Calculated properties

When the [Mn(C2H8N2)2(H2O)2]2+ cation in aqueous media (octahedral, sextet, ligand bound by 4 amine N; ligand, in any protonation state: ethylenediamine) is calculated with ωB97M-V/SMD//B3LYP-D4 with 12 explicit outer waters, the total intrinsic atomic orbital (IAO) charge on the outer waters is 0.23 e.

We ran ωB97M-V/SMD//B3LYP-D4 with 12 explicit outer waters on aqueous [Cd(C2H8N2)2(H2O)2]²⁺ (octahedral, singlet, ligand bound by 4 amine N; ligand, in any protonation state: ethylenediamine) and found that its total intrinsic atomic orbital (IAO) charge on the outer waters is 0.23 e.

We ran ωB97M-V/SMD//B3LYP-D4 with 12 explicit outer waters on aqueous [Ba(C2O4)(OH)(H2O)6]⁻ (dodecahedral, singlet, ligand bound by 1 carboxyl O; ligand, in any protonation state: oxalate) and found that its total intrinsic atomic orbital (IAO) charge on the outer waters is -0.26 e.

When aqueous [Co(C7H4O3)(H2O)4] (octahedral, quartet, ligand bound by 1 carboxyl O and 1 phenolic O; ligand, in any protonation state: salicylate) is calculated with ωB97M-V/SMD//B3LYP-D4 with 12 explicit outer waters, the total intrinsic atomic orbital (IAO) charge on the outer waters is 0.11 e.